Simulation summary

Calculations on orthorhombic FrTlInCl3 (space group Cmmm, orthorhombic) with DFT-PBEsol (remark: doubtful: the cell and its end members may not have kept one structure) yield a mixing enthalpy with respect to I4/mmm FrTl2Cl3 and I4/mmm FrIn2Cl3 of 0.071 meV/atom.